Computed values

β-Si3N4 [P6_3/m], substitutional Ge impurity at the Si site (Ge(Si)), ground-state configuration in each charge state | HSE06 (remark: not checked against measurements) | change in defect formation energy at -1.5% volumetric strain under hydrostatic deformation, charge state 0: 100 meV | change in defect formation energy at +1.5% volumetric strain under hydrostatic deformation, charge state 0: -98 meV | E_form(ε_biax = -2%) − E_form(ε_biax = 0), (001) plane, q = 0: 204 meV | E_form(ε_biax = +2%) − E_form(ε_biax = 0), (001) plane, q = 0: -196 meV | ΔE_form (-1% strain, uniaxial stress ∥ [100], q = 0, most stable orientation): 22 meV | ΔE_form (+1% strain, uniaxial stress ∥ [100], q = 0, most stable orientation): -33 meV
2H-AlN, substitutional Se impurity at the N site (Se(N)), ground-state configuration in each charge state | HSE06 (remark: not checked against measurements) | change in defect formation energy at -1.5% volumetric strain under hydrostatic deformation, charge state 0: 361 meV | change in defect formation energy at +1.5% volumetric strain under hydrostatic deformation, charge state 0: -354 meV | E_form(ε_biax = -2%) − E_form(ε_biax = 0), (001) plane, q = 0: 627 meV | E_form(ε_biax = +2%) − E_form(ε_biax = 0), (001) plane, q = 0: -640 meV | ΔE_form (-1% strain, uniaxial stress ∥ [100], q = 0, most stable orientation): 100 meV | ΔE_form (+1% strain, uniaxial stress ∥ [100], q = 0, most stable orientation): -119 meV
rutile SnO2 [P4_2/mnm], Sn vacancy (V(Sn)), ground-state configuration in each charge state | HSE06 (remark: the same atoms are lower as another defect; a doubtful state; the spin is unsure; not checked against measurements) | change in defect formation energy at -1.5% volumetric strain under hydrostatic deformation, charge state 0: 83 meV | change in defect formation energy at +1.5% volumetric strain under hydrostatic deformation, charge state 0: -112 meV | E_form(ε_biax = -2%) − E_form(ε_biax = 0), (001) plane, q = 0: 50 meV | E_form(ε_biax = +2%) − E_form(ε_biax = 0), (001) plane, q = 0: -230 meV | ΔE_form (-1% strain, uniaxial stress ∥ [100], q = 0, most stable orientation): -22 meV | ΔE_form (+1% strain, uniaxial stress ∥ [100], q = 0, most stable orientation): -52 meV
zinc-blende Si0.5Ge0.5 [F-43m], substitutional Cd impurity at the Si site (Cd(Si)), atomically ordered alloy, global-minimum geometry for each charge state q | HSE06 (remark: the spin is unsure; not checked against measurements) | change in defect formation energy at -1.5% volumetric strain under hydrostatic deformation, charge state 0: 96 meV | change in defect formation energy at +1.5% volumetric strain under hydrostatic deformation, charge state 0: -95 meV | ΔEf at -2% biaxial strain in the (001) plane, lowest-energy defect orientation, q = 0: 21 meV | ΔEf at +2% biaxial strain in the (001) plane, lowest-energy defect orientation, q = 0: -242 meV | ΔE_form (-1% strain, uniaxial stress ∥ [110], q = 0, most stable orientation): 7 meV | ΔE_form (+1% strain, uniaxial stress ∥ [110], q = 0, most stable orientation): -91 meV
alpha-Ge, Mg at a substitutional site (Mg(Ge)), ground-state configuration in each charge state | HSE06 | change in defect formation energy at -1.5% volumetric strain under hydrostatic deformation, charge state -2, Fermi level at the VBM: 84 meV | change in defect formation energy at +1.5% volumetric strain under hydrostatic deformation, charge state -2, Fermi level at the VBM: -85 meV | change in defect formation energy at -2% biaxial strain in the (001) plane, most favorable orientation, charge state -2, Fermi level at the VBM: -72 meV | change in defect formation energy at +2% biaxial strain in the (001) plane, most favorable orientation, charge state -2, Fermi level at the VBM: -520 meV | change in defect formation energy at -1% strain under uniaxial stress along [110] for charge state -2, most favorable orientation, Fermi level at the VBM: -103 meV | change in defect formation energy at +1% strain under uniaxial stress along [110] for charge state -2, most favorable orientation, Fermi level at the VBM: -126 meV
periclase (MgO), substitutional Sc impurity at the Mg site (Sc(Mg)), ground-state configuration in each charge state | HSE06 (remark: not checked against measurements) | change in defect formation energy at -1.5% volumetric strain under hydrostatic deformation, charge state +1, Fermi level at the VBM: 72 meV | change in defect formation energy at +1.5% volumetric strain under hydrostatic deformation, charge state +1, Fermi level at the VBM: -67 meV | change in defect formation energy at -2% biaxial strain in the (001) plane, most favorable orientation, charge state +1, Fermi level at the VBM: 194 meV | change in defect formation energy at +2% biaxial strain in the (001) plane, most favorable orientation, charge state +1, Fermi level at the VBM: -83 meV | change in defect formation energy at -1% strain under uniaxial stress along [110] for charge state +1, most favorable orientation, Fermi level at the VBM: 64 meV | change in defect formation energy at +1% strain under uniaxial stress along [110] for charge state +1, most favorable orientation, Fermi level at the VBM: 16 meV
diamond (C), pair made of N at a substitutional site and a C interstitial (N(C)–C(i)), ground-state configuration in each charge state | HSE06 | change in defect formation energy at -1.5% volumetric strain under hydrostatic deformation, charge state -1, Fermi level at the VBM: 440 meV | change in defect formation energy at +1.5% volumetric strain under hydrostatic deformation, charge state -1, Fermi level at the VBM: -429 meV | change in defect formation energy at -2% biaxial strain in the (001) plane, most favorable orientation, charge state -1, Fermi level at the VBM: -7 meV | change in defect formation energy at +2% biaxial strain in the (001) plane, most favorable orientation, charge state -1, Fermi level at the VBM: -1674 meV | change in defect formation energy at -1% strain under uniaxial stress along [110] for charge state -1, most favorable orientation, Fermi level at the VBM: -44 meV | change in defect formation energy at +1% strain under uniaxial stress along [110] for charge state -1, most favorable orientation, Fermi level at the VBM: -424 meV
4H-SiC [P63mc], Ni on Si's site, in its lowest form at each charge | HSE06 (remark: not checked against measurements) | change in defect formation energy at -1.5% volumetric strain under hydrostatic deformation, charge state -1, Fermi level at the VBM: 67 meV | change in defect formation energy at +1.5% volumetric strain under hydrostatic deformation, charge state -1, Fermi level at the VBM: -67 meV | change in defect formation energy at -2% biaxial strain in the (001) plane for charge state -1, with the Fermi level at the VBM: 58 meV | change in defect formation energy at +2% biaxial strain in the (001) plane for charge state -1, with the Fermi level at the VBM: -260 meV | change in defect formation energy at -1% strain under uniaxial stress along [100] for charge state -1, most favorable orientation, Fermi level at the VBM: -40 meV | change in defect formation energy at +1% strain under uniaxial stress along [100] for charge state -1, most favorable orientation, Fermi level at the VBM: -70 meV
ferroelectric orthorhombic HfO2, pair made of a substitutional C impurity at the O site and a substitutional Mg impurity at the Hf site (C(O)–Mg(Hf)), ground-state configuration in each charge state | HSE06 (remark: the supercell may bias an open shell's anisotropy; not checked against measurements) | change in defect formation energy at -1.5% volumetric strain under hydrostatic deformation, charge state +1, Fermi level at the VBM: 27 meV | change in defect formation energy at +1.5% volumetric strain under hydrostatic deformation, charge state +1, Fermi level at the VBM: -42 meV | change in defect formation energy at -2% biaxial strain in the (001) plane for charge state +1, with the Fermi level at the VBM: 37 meV | change in defect formation energy at +2% biaxial strain in the (001) plane for charge state +1, with the Fermi level at the VBM: -129 meV | formation energy change ΔE_form at the VBM for defect charge +1 (uniaxial stress ∥ [100], -1% strain): -32 meV | formation energy change ΔE_form at the VBM for defect charge +1 (uniaxial stress ∥ [100], +1% strain): 26 meV
alpha-Al2O3, interstitial Mo (Mo(i)), ground-state configuration in each charge state | HSE06 (remark: the supercell may bias an open shell's anisotropy; not checked against measurements) | change in defect formation energy at -1.5% volumetric strain under hydrostatic deformation, charge state +2, Fermi level at the VBM: 474 meV | change in defect formation energy at +1.5% volumetric strain under hydrostatic deformation, charge state +2, Fermi level at the VBM: -462 meV | change in defect formation energy at -2% biaxial strain in the (001) plane for charge state +2, with the Fermi level at the VBM: 976 meV | change in defect formation energy at +2% biaxial strain in the (001) plane for charge state +2, with the Fermi level at the VBM: -502 meV | change in defect formation energy at -1% strain under uniaxial stress along [100] for charge state +2, most favorable orientation, Fermi level at the VBM: 169 meV | change in defect formation energy at +1% strain under uniaxial stress along [100] for charge state +2, most favorable orientation, Fermi level at the VBM: -94 meV
diamond cubic Si [Fd-3m], pair made of Ga at a substitutional site and interstitial C (Ga(Si)–C(i)), ground-state configuration in each charge state | HSE06 | change in defect formation energy at -1.5% volumetric strain under hydrostatic deformation, charge state 0: 102 meV | change in defect formation energy at +1.5% volumetric strain under hydrostatic deformation, charge state 0: -101 meV | ΔEf at -2% biaxial strain in the (001) plane, lowest-energy defect orientation, q = 0: -142 meV | ΔEf at +2% biaxial strain in the (001) plane, lowest-energy defect orientation, q = 0: -333 meV | ΔE_form (-1% strain, uniaxial stress ∥ [110], q = 0, most stable orientation): -101 meV | ΔE_form (+1% strain, uniaxial stress ∥ [110], q = 0, most stable orientation): -79 meV
beta-Ga2O3, pair made of a substitutional C impurity at the O site and a substitutional N impurity at the O site (C(O)–N(O)), ground-state configuration in each charge state | HSE06 (remark: not checked against measurements) | change in defect formation energy at -1.5% volumetric strain under hydrostatic deformation, charge state -1, Fermi level at the VBM: 102 meV | change in defect formation energy at +1.5% volumetric strain under hydrostatic deformation, charge state -1, Fermi level at the VBM: -99 meV | change in defect formation energy at -2% biaxial strain in the (001) plane for charge state -1, with the Fermi level at the VBM: 540 meV | change in defect formation energy at +2% biaxial strain in the (001) plane for charge state -1, with the Fermi level at the VBM: -576 meV | formation energy change ΔE_form at the VBM for defect charge -1 (uniaxial stress ∥ [100], -1% strain): 81 meV | formation energy change ΔE_form at the VBM for defect charge -1 (uniaxial stress ∥ [100], +1% strain): -74 meV
NiSi2 [Fm-3m], substitutional Li impurity at the Ni site (Li(Ni)) | PBEsol (remark: not checked against measurements) | formation energy relative to the unstrained crystal at -1.5% hydrostatic volume strain: 58 meV | formation energy relative to the unstrained crystal at +1.5% hydrostatic volume strain: -65 meV | ΔEf at -2% biaxial strain in the (001) plane: -68 meV | ΔEf at +2% biaxial strain in the (001) plane: -72 meV | ΔEf at -1% strain under uniaxial stress along [100]: -1 meV | ΔEf at +1% strain under uniaxial stress along [100]: -20 meV
c-BN, pair made of a substitutional C impurity at the B site and interstitial H (C(B)–H(i)), ground-state configuration in each charge state | HSE06 (remark: not checked against measurements) | change in defect formation energy at -1.5% volumetric strain under hydrostatic deformation, charge state +1, Fermi level at the VBM: 160 meV | change in defect formation energy at +1.5% volumetric strain under hydrostatic deformation, charge state +1, Fermi level at the VBM: -156 meV | change in defect formation energy at -2% biaxial strain in the (001) plane, most favorable orientation, charge state +1, Fermi level at the VBM: 435 meV | change in defect formation energy at +2% biaxial strain in the (001) plane, most favorable orientation, charge state +1, Fermi level at the VBM: -146 meV | change in defect formation energy at -1% strain under uniaxial stress along [110] for charge state +1, most favorable orientation, Fermi level at the VBM: 35 meV | change in defect formation energy at +1% strain under uniaxial stress along [110] for charge state +1, most favorable orientation, Fermi level at the VBM: -137 meV
bixbyite In2O3 [Ia-3], substitutional Bi impurity at the In site (Bi(In)), ground-state configuration in each charge state | HSE06 (remark: not checked against measurements) | change in defect formation energy at -1.5% volumetric strain under hydrostatic deformation, charge state +2, Fermi level at the VBM: 69 meV | change in defect formation energy at +1.5% volumetric strain under hydrostatic deformation, charge state +2, Fermi level at the VBM: -68 meV | change in defect formation energy at -2% biaxial strain in the (001) plane, most favorable orientation, charge state +2, Fermi level at the VBM: 165 meV | change in defect formation energy at +2% biaxial strain in the (001) plane, most favorable orientation, charge state +2, Fermi level at the VBM: -32 meV | change in defect formation energy at -1% strain under uniaxial stress along [110] for charge state +2, most favorable orientation, Fermi level at the VBM: 10 meV | change in defect formation energy at +1% strain under uniaxial stress along [110] for charge state +2, most favorable orientation, Fermi level at the VBM: -26 meV
alpha-quartz GeO2 [P3121], F on O's site next to interstitial H, in its lowest form at each charge | HSE06 (remark: not checked against measurements) | change in defect formation energy at -1.5% volumetric strain under hydrostatic deformation, charge state 0: 50 meV | change in defect formation energy at +1.5% volumetric strain under hydrostatic deformation, charge state 0: -50 meV | E_form(ε_biax = -2%) − E_form(ε_biax = 0), (001) plane, q = 0: 57 meV | E_form(ε_biax = +2%) − E_form(ε_biax = 0), (001) plane, q = 0: -71 meV | ΔE_form (-1% strain, uniaxial stress ∥ [100], q = 0, most stable orientation): 0 meV | ΔE_form (+1% strain, uniaxial stress ∥ [100], q = 0, most stable orientation): -34 meV